DFT results

## WSnS2Te2 (Cm), sheet, 2 layers
HSE12s results
remark: doubtful
work function φ: 5.50 eV

## Ti2Ta, (10-11) film, about 9 Å thick, with Hf for the outermost Ti
WC results
work function φ: 4.49 eV